Calculations on the reaction O-AlEt2* + N2O → O-AlEt(OEt)* + N2 (oxidant's insertion; following O-H* + AlEt3 → O-AlEt2* + C2H6; the grafted Al is bonded to one O and one OH of the surface) on α-cristobalite SiO₂(101) with a single-silanol density of 4.9 nm⁻² (1.63 nm² surface cell) with HSE06-D3(BJ)//r²SCAN+rVV10 yield a theoretical band gap of the thin slab before the reaction step (surface states included) of 5.11 eV, a vacuum-referenced highest occupied level of the unreacted slab of -6.53 eV, an E_LUMO − E_vac of the slab before reaction of -1.42 eV, a theoretical thin-slab E_g at the TS including surface states of 2.68 eV, a theoretical HOMO–LUMO gap of the thin slab after reaction (including surface states, any gaseous by-product removed) of 5.70 eV and a slab HOMO energy vs. vacuum after reaction (any gas-phase product removed) of -7.04 eV.
Calculations on the etch step *ZrBr + HBr(g) → *ZrBr-Br + H (on 1 O), where Br is shared with Zr (HBr splitting its H-Br bond; once the site has reacted with 1 HBr) on bare m-ZrO₂(001) (1.07 nm² supercell) with HSE06-D3(BJ)//r²SCAN+rVV10 (remark: the surface is metastable, as it has a lower form) yield a theoretical initial thin-slab band gap including surface states of 4.85 eV, a vacuum-aligned HOMO level of the starting slab of -8.16 eV, a vacuum-aligned LUMO level of the starting slab of -3.30 eV and a theoretical band gap of the thin slab with adsorbed products, including surface states of 4.11 eV.